First-principles data

ordered Ga0.75Al0.25P in P-43m, calcium dopant on an aluminum site, chemically ordered alloy by r2SCAN with HSE06 band edges (remark: a further charge may be stable; this method missed its lab check) => highest stable charge state 0.00 e, lowest stable charge state -1 e
monoclinic ZrO2 in P21/c, Sc on Zr's site by DD-RSH-CAM (remark: a further charge may be stable; this method missed its lab check) => highest stable charge state 1 e, lowest stable charge state -1 e
wurtzite cadmium sulfide, iodine dopant on a sulfur site by HSE06 (remark: this method missed its lab check) => highest stable charge state 1 e, lowest stable charge state 0.00 e
ordered Mg0.75Cd0.25Te in P-43m, lead dopant on a cadmium site, chemically ordered alloy by HSE06 (remark: a charge may not be stable) => highest stable charge state 2 e
BiSbTe3 in P2/m, lead dopant on an antimony site, chemically ordered alloy by r2SCAN+rVV10 with HSE06 band edges (remark: this method missed its lab check) => highest stable charge state 0.00 e, lowest stable charge state -1 e
Al4Sb3As in P-43m, Ge on As's site, an ordered alloy by r2SCAN+rVV10 with HSE06 band edges (remark: this method missed its lab check) => highest stable charge state 0.00 e, lowest stable charge state -1 e
clausthalite (lead selenide), nitrogen dopant on a selenium site by HSE06 (remark: this method missed its lab check) => highest stable charge state 0.00 e, lowest stable charge state -1 e
α-Ga2O3 in R-3c, interstitial Ar by HSE06 (remark: the carriers may be the host's own; a lower state may be missing; the guest may have taken a host atom's site; a further charge may be stable; this method missed its lab check) => highest stable charge state 4 e